Hf3Se2 in I4/mmm by DFT (LDA) -> density of states within about 0.4 eV of the Fermi energy 0.405 states/eV per atom
AgCuMgSnTe4 in I-4 by MACE-MPA-0 (machine-learned potential) -> volume per atom 32.6 Å³ per atom
ordered Cd0.8Hg0.2S0.4Se0.6 in R3m by PET-OMAD-S (machine-learned potential) (remark: without LO-TO splitting) -> maximum zone-center phonon frequency (no LO-TO splitting) 280 cm^-1
Lu3S4 in C2/m by DFT-r2SCAN -> formation energy -2.32 eV per atom
Y2LuAlO6 in R-3, -2% biaxial strain parallel to (10-10) by DFT-r2SCAN -> E_strain 8.877 meV/atom, ⟨σ_∥⟩ (tension positive) -5.996 GPa
MnPd2Pb in Fm-3m, +2.4% biaxial strain parallel to (001) by DFT-PBEsol -> net spin moment 1.04 Bohr magnetons per atom
Cs2NaIrCl6 in Fm-3m, uniaxial strain ∥ [110]: +0.8% by DFT-PBEsol (remark: without LO-TO splitting) -> maximum zone-center phonon frequency (no LO-TO splitting) 335 cm^-1
Sn3ZnSe4 in Amm2 by PET-OMat-S (machine-learned potential) -> bulk modulus B 27 GPa
Mn2IrGe in P4/mmm by DFT-r2SCAN -> density ρ 11.06 g/cm3, avg. NN distance r_NN 2.703 angstrom, lattice parameter a 3.822 angstrom, unit cell dimension c 3.851 angstrom, mean distance d_avg of the 12 nearest atoms from the Ir site 2.710 angstrom
half-Heusler NbIrSn, +1.6% biaxial strain parallel to (001) by SCAN -> computed VBM–CBM gap 0.84 eV
TiRh2Al3 in P4/mmm by rSCAN -> computed VBM–CBM gap 0.00 eV
In2ZrF6 in C2/m by PET-MAD-S 1.6 (machine-learned potential) -> formation energy -3.07 eV per atom
KGdTe2 in R-3m by LDA+U -> computed VBM–CBM gap 0.90 eV
Ga3Al3Sb4As2 in P3m1 by DFT-PBEsol -> formation energy -0.18 eV per atom
fluorite-type SnO2 in Fm-3m by DFT-r2SCAN -> total energy with respect to the Cc structure -194.7 meV/atom
cubic Rb2TeBr6 by DFT-PBEsol -> volume per atom 34.2 Å³ per atom
Hf2Pd3Ag in P4mm, +1% strain along [001], no Poisson relaxation by MS2 -> density of states within about 0.2 eV of the Fermi energy 0.380 states/eV per atom
TiAuZn in P4mm by DFT-PBEsol -> lowest optical phonon frequency at Γ (imaginary shown as negative) 65.28 cm^-1
ordered YAs0.75Sb0.25 in Cmmm by OFR2 -> formation energy -1.59 eV per atom
ZrAuPb in P-6m2 by rev-vdW-DF2 -> volume per atom 21.8 Å³ per atom
ordered Zn1.5Cd0.5OS in C2 by DFT-r2SCAN -> minimum first-shell distance around Cd 2.221 angstrom, longest center-to-vertex distance in the Cd coordination polyhedron 2.509 angstrom
BaCaIn2AsP in C2/m, on the lattice of BaCaAg2AsP by DFT-PBEsol -> density of states within about 0.4 eV of the Fermi energy 0.346 states/eV per atom
HSbS2 in C2/m by DFT (LDA) -> computed E_g (direct) 1.353 eV
In4Co4BiSb3 in P-43m by DFT-PBEsol -> formation energy -0.01 eV per atom